Simulation summary

LiInO₂ (P6₃/mmc, hexagonal); AM05 (remark: doubtful); hole mass (harmonic mean over directions) 1.877 m_e
Au₈Fe (I4/mmm, tetragonal); PBEsol+SOC; magnetic moment 0.34 μB/atom
Mn2PtPdNi4 (Pmm2); WC; calculated band gap 0.00 eV
PdZrSc₂ (P4/mmm, tetragonal); MS2; calculated band gap 0.00 eV
L12-ordered Pt₃Co, -0.75% strain applied along the [110] axis; MEAM (force field); energy relative to the unstrained cell 0.552 meV/atom; uniaxial stress, positive in tension -1.675 GPa
HfSi₅N₈ (I4̄, tetragonal), +3% (001) biaxial strain, out-of-plane dimension fixed; GFN1-xTB (tight binding); energy relative to the unstrained cell 24.62 meV/atom; mean in-plane stress, positive in tension 11.20 GPa
Mg₂Pb₃S₅ (C2/m, monoclinic); N12; hole mass (harmonic mean over directions) 0.295 m_e
Sc5HfN6 (C2/m); PET-OMAD-S (machine-learned potential); lowest optical phonon at the zone centre (negative if imaginary) 174.5 cm⁻¹
AgInTeSe (P2/m, monoclinic); GGA-PBEsol; formation energy -0.18 eV/atom
C₂H₁₂Ga₂N₂ (P2₁/c, monoclinic), at a pressure of 1 GPa; HSE06+D3; lattice constant a 4.905 Å; lattice constant b 7.062 Å; lattice constant c 10.27 Å; density 2.111 g/cm³; mean distance to the nearest neighbour 1.228 Å; shortest distance from N to its first shell of neighbours 1.019 Å
Pt2Al (Pmma), +3% biaxial strain in the (001) plane; PET-OMAD-S (machine-learned potential); energy relative to the unstrained cell 27.61 meV/atom; mean in-plane stress, positive in tension 9.739 GPa
ZnHg₂Cd₃Te₆ (Cm, monoclinic), (001)-plane biaxial strain: -1.5%; PET-MAD-S 1.6 (machine-learned potential); energy relative to the unstrained cell 3.180 meV/atom; mean in-plane stress, positive in tension -1.005 GPa